Simulation summary

DFT (PBEsol) gives N diffusion along the coincidence interface of Ru(0001) with TiN(001) (16:11 surface unit cells, twist angle 4.3°, in-plane strain in TiN of 3.1% and -0.2%) (remark: the same calculation in r2SCAN missed its lab check; an idealized interface) a substitutional N energy relative to the most stable N site there of 0.05 eV and an energy penalty for interstitial occupancy by N relative to its most stable state there of 0.00 eV.